DFT results

## ordered GaP0.875As0.125 [F-43m]
DFT (r2SCAN) results
remark: without LO-TO splitting
highest optical phonon frequency at Γ: 369 1/cm

## InAl2N3 [P3m1], uniaxial strain ε = +2% along [0001]
DD-PBE0 results
computed direct gap Eg,dir: 2.200 eV

## Rb2HgSe [Fm-3m]
DFT (PBEsol) results
lowest zone-center optical phonon frequency (negative if imaginary): 41.78 1/cm
direction-averaged optical dielectric constant: 6.417
static refractive index n(0) averaged over directions: 2.533
birefringence (ne − no): 0.000

## Sb3S2 [R-3m]
WC results
heat of formation: -0.15 eV/atom

## Zr2RuSi2 [Immm], uniaxial strain ε = -1% along [001]
hybrid DFT (HSE06) results
lowest zone-center optical phonon frequency (negative if imaginary): 154.4 1/cm

## SrGaSb [P3m1]
PET-OMAD-S (machine-learned potential) results
remark: without LO-TO splitting
highest optical phonon frequency at Γ: 174 1/cm

## Yb4Ag3PtSb4 [P-43m]
LAK results
remark: doubtful: it includes the strain energy of another functional's geometry
ΔE_mix vs. F-43m YbPtSb and F-43m YbAgSb: 8.925 meV atom⁻¹

## Hf2GeTiO8 [Cmmm]
DFT (PBEsol) results
modulus of rigidity (Hill average): 111.5 GPa
polycrystalline Young's modulus (Hill): 287.7 GPa
Poisson's ratio νH in the Hill approximation: 0.291
polycrystalline longitudinal sound velocity: 7.082 km/s
transverse acoustic velocity vT in polycrystalline form: 3.848 km/s

## BeCdO2 [Pmn21]
N12 results
remark: without LO-TO splitting
highest optical phonon frequency at Γ: 842 1/cm

## IrPdCuGa [F-43m]
optB88-vdW results
heat of formation: -0.26 eV/atom

## Na3Ag3Sb2 [R-3m]
DFT (PBEsol) results
modulus of rigidity (Hill average): 13.93 GPa
polycrystalline Young's modulus (Hill): 36.15 GPa
C11: 59.71 GPa
C12: 19.23 GPa
C13: 15.75 GPa
C33: 49.13 GPa

## TlAlSSe [Pm]
vdW-DF2 results
cell volume per atom: 30.0 Å³/atom

## SrPbHf2O6 [Imm2]
DFT (r2SCAN) results
computed VBM–CBM gap: 3.97 eV

## NbVRu2 [P4/mmm]
DFT (PBEsol) results
C13: 230.4 GPa
C33: 303.6 GPa
C44: 71.30 GPa
Poisson's ratio νH in the Hill approximation: 0.385
polycrystalline longitudinal sound velocity: 5.893 km/s
transverse acoustic velocity vT in polycrystalline form: 2.549 km/s

## Sr2CaMg6Sb6 [P-31m]
DFT (PBEsol) results
heat of formation: -0.74 eV/atom

## CrMoNi8 [P4/m]
LAK results
D(E) averaged from about 0.4 eV below to about 0.4 eV above EF: 1.149 states/eV per atom